First-principles data

CH3O on Ru(10-15) with 1.2 dmpd nm⁻² preadsorbed, 1.69 nm² cell, dmpd: 2,4-dimethylpentadienyl; r²SCAN+rVV10//rev-vdW-DF2 (remark: the same calculation in rev-vdW-DF2 missed its lab check on clean surfaces; the clean surface's cell may differ in width); shift in adsorption energy vs. the clean surface (positive if weaker): 0.13 eV
N2 adsorbed on the (111) surface of rhodium precovered with 1.3 hfac per nm², 1.57 nm² cell, hfac: hexafluoroacetylacetonate; optB88-vdW//rev-vdW-DF2 (remark: the same calculation in rev-vdW-DF2 missed its lab check on clean surfaces; the clean surface's cell may differ in width); shift in adsorption energy vs. the clean surface (positive if weaker): -0.09 eV
CHOH adsorbed on Ir(111) precovered with 1.9 acac per nm², 1.61 nm² cell, acac: acetylacetonate; r²SCAN+rVV10//rev-vdW-DF2 (remark: the same calculation in rev-vdW-DF2 missed its lab check on clean surfaces; the clean surface's cell may differ in width); shift in adsorption energy vs. the clean surface (positive if weaker): -0.07 eV
Mo((CH3)3CN)2(N(CH3)2)2 adsorbed on Mo(321) precovered with 5.4 CO per nm², cell cross-section 1.67 nm^2; optB88-vdW//rev-vdW-DF2 (remark: the same calculation in rev-vdW-DF2 missed its lab check on clean surfaces; an adsorbed state may be short-lived); shift in adsorption energy vs. the clean surface (positive if weaker): 1.16 eV
SiH2Cl adsorbed on the Ni/Si-terminated (111) surface of NiSi precovered with 1.9 Me-amd per nm², 1.54 nm² cell, Me-amd: N,N'-dimethylacetamidinate; r²SCAN+rVV10//rev-vdW-DF2 (remark: the same calculation in rev-vdW-DF2 missed its lab check on clean surfaces; the layer rearranges into a higher form than its reference, and a lower one may exist; the search may have missed a lower arrangement of the layer; the clean surface's cell may differ in width); shift in adsorption energy vs. the clean surface (positive if weaker): 0.15 eV
SiH3N(CH3)2 adsorbed on Si-terminated Mo3Si(110) precovered with 8.9 Cl per nm², cell cross-section 1.35 nm^2; r²SCAN+rVV10//rev-vdW-DF2 (remark: the same calculation in rev-vdW-DF2 missed its lab check on clean surfaces; it binds differently on the clean surface); shift in adsorption energy vs. the clean surface (positive if weaker): 1.94 eV
Al(C2H5)3* on acac-precovered Al3Sc(111) (mixed Al–Sc termination, 2.5 acac ligands/nm²), 2.03 nm² cell, acac: acetylacetonate; rev-vdW-DF2 (remark: this method missed its lab check on clean surfaces; the clean surface's cell may differ in width); shift in adsorption energy vs. the clean surface (positive if weaker): 0.19 eV